DFT results

Q: What does HSE06 hybrid DFT give for HfO2 (polar orthorhombic, No. 29) doped with Mg and Mo on 3.12% and 3.12% of the cation sites respectively (stress-free, Hf30MgMoO64 SQS supercell, one configuration) (remark: not checked against measurements)?
A: The calculated VBM–CBM gap (counting any defect levels) is 3.2 eV.